Co$_{2}$S$_{4}$Zn (space group No. 227), T = 600 K / DFT (r2SCAN) / phononic part of the thermal conductivity 12 W/(m K) / k$_{L}$ (no isotope scattering) 13 W/(m K) / phonon thermal conductivity for a grain size of 100 nm 7.0 W/(m K) / phonon thermal diffusivity 4.9 mm²/s / isochoric heat capacity per unit volume 2.53 MJ/(m³ K) / heat-capacity-weighted mean anharmonic linewidth relative to frequency (%) 1.1
Al$_{2}$CS (space group No. 122) / DFT (r2SCAN) (remark: signs depend on the cell's orientation) / second harmonic generation (SHG) coefficient d$_{14}$ -8.86 pm/V